VMg3O4 [P2/c], neutral vacant vanadium site by r2SCAN+U → change of the net moment by a vacancy 1 μB
Al2ZnAs2Te [Pmn21] by r2SCAN → density 4.46 g/cm³, energy above competing phases 29 meV/atom, cohesive energy 3.36 eV/atom
HgCu2GeTe2S2 [Fmm2] by r2SCAN → density 6.19 g/cm³, energy above competing phases 81 meV/atom, cohesive energy 3.03 eV/atom
RhGa3O6 [P21/m] by r2SCAN → magnetic moment 0.00 μB/atom
Hf2O3Te [Pca21] by HSE06 → computed band gap 1.75 eV
AlGaLi2O4 [R-3m] by HSE06 → computed band gap 6.73 eV
InTe2 [P-3m1] by rev-vdW-DF2 → volume 30.5 Å³/atom
α-gallium germanium telluride by r2SCAN+D4 → barrier to sliding 1.52 meV/Å²
Sn3Be2Se3S3Cl4 [P-1], spin polarization neglected by r2SCAN → formation energy -0.91 eV/atom
Sr2Si3O8 [P21/c] by HSE06 → computed band gap 6.13 eV
NaLiCa2Lu2Si2O8F4 [I41/acd] by HSE06 → computed least direct gap 6.48 eV
IrBaGe3 [P4/nmm] by r2SCAN → magnetic moment 0.00 μB/atom
CsTb5S8 [C2/m] by r2SCAN+rVV10 → shear modulus 23 GPa, Young's modulus 59 GPa
ScZrFe2RuAl [Cmc21] by r2SCAN → largest atomic moment 2.51 μB, magnetisation 0.00 T, size of the spin polarisation at Fermi level 0.00 %, lead of parallel spins over the best other order -18 meV per magnetic atom
RuPtCl6 [Fdd2] by r2SCAN+U → magnetic moment 0.00 μB/atom
Bi2Sn2Al2Nb3Ti9K [C2/m] by r2SCAN (remark: the magnetic order is undecided) → magnetic moment 0.00 μB/atom